{"compound": "beta-gallium(III) oxide", "space_group": "C2/m, #12", "system": "Fe_Ga–S_O complex, charge +2, spin 5/2, on the O site with 3 Ga at a mean 1.91 Å and the Ga site with 6 O at a mean 2.00 Å, about C1 symmetry, nucleus: Ga with 4 O at 1.84 to 1.86 Å, 3.37 Å from the atom with the most spin", "method": "HSE", "remark": "the sign means little, as η is near 1", "quadrupole coupling eQVzz/h of ⁶⁹Ga [MHz]": -14.0, "field-gradient asymmetry η": 0.94}
{"compound": "wurtzite gallium(III) nitride", "system": "Be_Ga–P_N complex, charge 0, spin 1/2, about Cs symmetry, nucleus: Ga with 3 N at 1.92 to 1.94 Å and 1 P at 2.24 Å, 2.24 Å from the atom with the most spin, mean of 2 alike", "method": "HSE", "remark": "the sign means little, as η is near 1", "quadrupole coupling eQVzz/h of ⁶⁹Ga [MHz]": -7.30, "field-gradient asymmetry η": 0.98}